When missing O atom with S added, near the boundary of amorphous SiO$_{2}$ on amorphous InGaZnO$_{4}$ (model 2) (1.7 angstroms inside the SiO$_{2}$ (amorphous) from interface 1) is calculated with hybrid DFT (HSE06) (remark: one site in one model; shallow levels aren't counted), the stable charge with the Fermi level at the VBM of amorphous InGaZnO4 is 2 e and the stable charge with the Fermi level at the CBM of amorphous InGaZnO4 is 0.00 e.
We ran HISS on Cu on Ga's site near the interface of amorphous Al2O3 on amorphous InGaZnO4 (1.9 Å into the amorphous InGaZnO4 from interface 1) (remark: one site in one model; shallow levels aren't counted; includes a wider rearrangement of the stack; its depth differs with its charge) and found that its stable charge with the Fermi level at the VBM of amorphous InGaZnO4 is 2 e and its stable charge with the Fermi level at the CBM of amorphous InGaZnO4 is -1 e.